| compound | space group | method | ΔH_f [eV atom⁻¹] |
|---|---|---|---|
| Hf2SiB6 | P6/mmm | RPA@r2SCAN | -0.35 |